Computed values

Crystal; Space group; Case; Functional; E_strained − E_unstrained [meV atom⁻¹]; Shear stress component [GPa]
Sn2Si2CGe3; No. 35; +4.5% shear strain between [001] and [010]; PET-OMAD-S (machine-learned potential); 6.006; 2.008